Calculations on the initial uptake of PH3 with no inhibitor on Si0.5Ge0.5(100)-(2×1), with one H on each dimer atom versus amorphous SiO2 with 4.1 OH per nm² (precursor supplied at 10 Pa) with transition-state theory on HSE06-D3(BJ)//r2SCAN+rVV10 (no better than guessing on published processes) (remark: r2SCAN+rVV10 missed its lab check on sticking probabilities; first steps on ideal surfaces, not a film's selectivity; one patch of a glass that a learned potential made; the limits are for a further step that takes 1 s or no time; the slab has a lower form; this approach missed its lab check on selectivity) yield a lower bound of the base-10 logarithm of the relative uptake rate on hydrogen-terminated SiGe versus SiO2 at 400 °C of 3.4, a lower bound of the base-10 logarithm of the relative uptake rate on hydrogen-terminated SiGe versus SiO2 at 500 °C of 1.4, a lower bound of the base-10 logarithm of the relative uptake rate on hydrogen-terminated SiGe versus SiO2 at 600 °C of 0.0, an upper limit of log10 uptake-rate selectivity for H-terminated SiGe over SiO2 at 400 °C of 7.4, an upper limit of log10 uptake-rate selectivity for H-terminated SiGe over SiO2 at 500 °C of 8.1 and an upper limit of log10 uptake-rate selectivity for H-terminated SiGe over SiO2 at 600 °C of 7.3.